Computed values

adsorbate-free Ni(111) surface, ordered monolayer of the thiol C12H23F3S (R-SH → RS* + ½ H2, R = 12,12,12-trifluorododecyl), coverage 3.21 molecules nm⁻², 1 per surface cell; r2SCAN+rVV10 on rev-vdW-DF2 geometries (remark: this kind of calculation missed its lab check; such changes were mostly too negative); change in work function on coating -0.94 eV
reaction AlH3(N(CH3)3)* → AlH2(N(CH3)3)* + H* on Al-terminated θ-CuAl2(001) precovered with 1.1 hfac per nm², 1.83 nm² cell, hfac: hexafluoroacetylacetonate; r2SCAN+rVV10//rev-vdW-DF2 (remark: the same calculation in rev-vdW-DF2 missed its lab check on clean surfaces' barriers); activation barrier from the adsorbed reactant 0.30 eV; energy of the transition state relative to the gas-phase reactant -1.89 eV
reaction Si(CH3)3(OCH(CH2N(CH3)2)(CH3))* → Si(CH3)2(OCH(CH2N(CH3)2)(CH3))* + CH3* on Cu(111); RPBE//rev-vdW-DF2 (remark: the reactant is unbound in this method, so this means little); activation barrier from the adsorbed reactant 2.61 eV
reaction SiH₃CH₃* → CH₃* + SiH₃* on Si-terminated MnP-type RhSi(011) (b < a < c) with 12.6 Si per nm² preadsorbed, cell cross-section 1.58 nm^2; harmonic transition-state theory on rev-vdW-DF2 (remark: this method missed its lab check on clean surfaces' barriers; the search may have missed a lower arrangement of the layer); log10 of the forward rate constant in s⁻¹ (200 °C) -5.1; log10 of the forward rate constant in s⁻¹ (300 °C) -2.3; log10 of the forward rate constant in s⁻¹ (400 °C) -0.3; log10 of the backward rate constant in s⁻¹ (300 °C, per site at unit coverages) -8.9; log10 of the reaction probability per collision from the gas (300 °C) -14.3
Zr at the Σ13 (431)[-111] symmetric tilt grain boundary in bcc Mo, one solute atom per 1.01 nm²; DFT-r2SCAN (remark: not checked against measurements); free-surface segregation energy from a substitutional site in bulk Mo (negative if bound) (solute at its most stable site on either fracture surface) -1.08 eV
rhombohedral bismuth selenide, nitrogen in an interstitial position, chemical potentials referenced to the elemental phases; r2SCAN+rVV10 with HSE06 band edges (remark: a lower state may be missing; not checked against measurements); formation energy with Fermi level in mid gap 2.87 eV; most stable charge with Fermi level in mid gap -1 e
(NH₂ + H)/AlN(101̄0) (one Al-NH₂ bond per top Al, one N-H bond per top N), surface N atom (bonded to 2 H and Al, and to Al of the adsorbate; donating 2 H bonds to N; level with the adsorbate-free surface's top heavy atom; one of 2 alike) beside the adsorbed product of the step N-AlMe(OiPr)* + N2H4 → N-Al(OiPr)(NHNH2)* + CH4 (earlier: AlMe2(OiPr) monomer binds at N-H and loses Me as CH4), coverage = 1.08/nm2; r2SCAN ΔSCF on r2SCAN+rVV10 geometries (remark: its lab check passed, but had no case like this; the product may have lower forms); core-level N 1s binding energy (from the vacuum level of the adsorbate-free surface, calibrated to one measured line) 402.27 eV; core-level N 1s binding-energy shift (relative to the substrate's own line) 1.40 eV; initial-state part of the N 1s shift (relative to the substrate's own line) 0.45 eV; final-state (screening) part of the N 1s shift (relative to the substrate's own line) 0.95 eV
Si on Ge's site in free-standing monolayer GeSe (puckered); r2SCAN+rVV10 + spin-orbit coupling (remark: such values missed their lab check); transition level above valence band (+1/0) -0.21 eV; transition level below conduction band (+1/0) 1.77 eV; transition level relative to the vacuum level (+1/0) -5.18 eV
Au/1H-MoTe₂ free-standing monolayer with one Te2 double vacancy, both Te atoms of a column removed (one Au atom); r2SCAN+rVV10 (remark: not checked against measurements; leaving the opening costs more; at its deepest site the atom has taken the place of one Mo, which it pushed off); barrier to pass through the sheet from its deepest site 0.68 eV
silver (Fm3̄m), Mg on Ag's site at the 1/2⟨110⟩ edge dislocation, b = 1/2⟨110⟩, line direction ⟨112⟩, slip plane (111), defect spacing of 9.9 Å along the line; DFT-PBEsol (remark: the same calculation in r2SCAN missed its lab check); binding energy to the dislocation (positive if they attract) 0.06 eV
amorphous In-Ga-O with In:Ga = 3:1, In atom (bonded to 5 O; 3.93 Å from the defect) at an O vacancy with one H 3.6 Å away (charge -1; as H on metal; the missing O was bonded to 3 In and 1 Ga; the metals nearest to the vacant site are Ga at 1.3 Å, In at 1.7 Å, In at 2.6 Å, In at 2.6 Å and In at 3.7 Å); DFT-r2SCAN (remark: not checked against measurements; a learned potential made the glass; metals trap two of the electrons, and in HSE06 such forms are almost never as stable as charge +1; without the cell's charged background, about 0.2 eV higher per unit of positive charge; with the core hole its sign may differ); initial-state In 1s binding-energy shift (relative to its element's mean in the defect-free film) 0.18 eV; initial-state In 1s binding-energy shift (relative to the same atom without the defect) 0.01 eV
α-cristobalite SiO₂(101) surface with 4.9 single silanol groups per nm², band of the scissor of OH2 bonded to Mg (one mode per cell) at the reacting site before the step Mg-O-H* + HfCl4 → Mg-O-HfCl3* + HCl (earlier: MgCp2 binds at O-H and loses Cp as CpH, then H2O replaces the grafted group's Cp with OH, releasing CpH), supercell cross-section 1.6 nm²; r2SCAN+rVV10 (remark: not checked against measurements; other bonds also changed, which the equation doesn't show); infrared intensity (per cell, field normal to the surface) 14 km/mol
clean NiAl(110) surface, ordered monolayer of the thiol C6H6S (R-SH → RS* + ½ H2, R = phenyl), coverage 4.33 molecules nm⁻², 2 per surface cell; rev-vdW-DF2 (remark: not checked against measurements); reaction energy per molecule (from the uncoated surface and the gas, negative if favourable) -1.41 eV; reaction energy per area (from the uncoated surface and the gas, negative if favourable) -6.1 eV/nm²; work function of the uncoated surface 4.92 eV
aqueous cleavage of the Si-C bond of SiF3-CH2SiH3 (a cluster model of SiC or SiCO) by F⁻ with NH4⁺, 3 extra explicit H2O, [preassociated etchant] = 1 M, associative mechanism; PBE0-D3(BJ)/SMD//B3LYP-D4 (remark: this method missed its lab check; the change with temperature is unreliable); log10 of the Eyring rate per bond in s⁻¹ (80 °C, 1 mol/L of preassociated etchant) -5.9
reaction Si₂H₆* → 2 SiH₃* on Si-terminated NiSi₂(111) precovered with 5.2 CH₂CHCH₂ per nm², cell cross-section 1.15 nm^2; harmonic transition-state theory on r2SCAN+rVV10//rev-vdW-DF2 (remark: the same calculation in rev-vdW-DF2 missed its lab check on clean surfaces' barriers; the surface itself rearranges; the layer has a lower arrangement that the search missed; counts from the reactant's rearranged layer; the search may have missed a lower arrangement of the layer; no saddle, and the path may rise further); log10 of the backward rate constant in s⁻¹ (300 °C, per site at unit coverages) -12.4
gallium arsenide, oxygen substitutional on arsenic adjacent to a nitrogen substitutional on arsenic, charge 0, spin 1/2, about Cs symmetry, nucleus: As with 4 Ga at 2.45 to 2.46 Å, 6.28 Å from the atom with the most spin, mean of 2 alike; DFT-HSE06 (remark: this charge is never the stable one; the isotropic part lacks core polarization; in a test radical the isotropic part was over 25% off the all-electron value); principal ⁷⁵As hyperfine value (smallest in size) 31.9 MHz; principal ⁷⁵As hyperfine value (middle in size) 32.8 MHz; principal ⁷⁵As hyperfine value (largest in size) 47.6 MHz